At the DFT-r2SCAN level, KTeOF3 (P4_2/n) shows a shear elastic modulus of 13 GPa and a tensile modulus of 33 GPa. According to r2SCAN+rVV10, NaGaSe2 (Fdd2) has a shear elastic modulus of 15 GPa and a tensile modulus of 38.3 GPa. According to r2SCAN+rVV10, RaBaZnN2 (P4/nmm) has a shear elastic modulus of 23 GPa and a tensile modulus of 62 GPa. According to DFT-r2SCAN, cubic antiperovskite Ba3SnO has a shear elastic modulus of 28 GPa and a tensile modulus of 68 GPa. According to DFT-r2SCAN, Mg5InGa (C2/m) has a shear elastic modulus of 24 GPa and a tensile modulus of 61 GPa. At the DFT-r2SCAN level, La2NiGa10 (I4/mmm) shows a shear elastic modulus of 44 GPa and a tensile modulus of 112 GPa. At the vdW-DF-cx level, Tl3(BH4)Cl2 (P3m1) shows a shear elastic modulus of 5.8 GPa and a tensile modulus of 15.8 GPa. At the r2SCAN+rVV10 level, BaHS(BH4) (Cm) shows a shear elastic modulus of 7.3 GPa and a tensile modulus of 19.6 GPa. According to r2SCAN+rVV10, Tl3PO4 (Imm2) has a shear elastic modulus of 9.5 GPa and a tensile modulus of 26.4 GPa. At the DFT-r2SCAN level, LiB3 (P4/mbm) shows a shear elastic modulus of 86 GPa and a tensile modulus of 207 GPa. According to DFT-r2SCAN, MoZnB (Cmcm) has a shear elastic modulus of 93.5 GPa and a tensile modulus of 241 GPa. At the DFT-r2SCAN level, RbSbO3 (Fd-3m) shows a shear elastic modulus of 81 GPa and a tensile modulus of 201 GPa. At the r2SCAN+rVV10 level, As4SeS4 (C2/c) shows a shear elastic modulus of 10.3 GPa and a tensile modulus of 25.3 GPa. At the DFT-r2SCAN level, LiTbMo2O8 (C2) shows a shear elastic modulus of 21.7 GPa and a tensile modulus of 59.2 GPa. At the DFT-r2SCAN level, Pd2CuZn (P4/mmm) shows a shear elastic modulus of 60 GPa and a tensile modulus of 160 GPa. At the DFT-r2SCAN level, CeP2O7 (R-3) (no spin) shows a shear elastic modulus of 18 GPa and a tensile modulus of 42.7 GPa. At the DFT-r2SCAN level, Li2GeF6 (P321) shows a shear elastic modulus of 28 GPa and a tensile modulus of 71 GPa. At the DFT-r2SCAN level, Yb2TlGe2 (P4/mbm) shows a shear elastic modulus of 29 GPa and a tensile modulus of 74 GPa. At the DFT-PBEsol level, TiW2B4 (Immm) shows a shear elastic modulus of 232 GPa and a tensile modulus of 563 GPa. At the DFT-r2SCAN level, LaLuAl2O6 (Pmc2_1) shows a shear elastic modulus of 121 GPa and a tensile modulus of 304 GPa. At the r2SCAN+rVV10 level, Cs6HgTe4 (P6_3mc) shows a shear elastic modulus of 5.2 GPa and a tensile modulus of 13.7 GPa. At the r2SCAN+U level, SrNiF6 (R-3m) shows a shear elastic modulus of 30 GPa and a tensile modulus of 77 GPa. At the r2SCAN+rVV10 level, Zn2(NO3)Cl3 (C2) shows a shear elastic modulus of 7.5 GPa and a tensile modulus of 18.9 GPa. According to DFT-r2SCAN, BiO2 (C2/c) has a shear elastic modulus of 46 GPa and a tensile modulus of 115 GPa.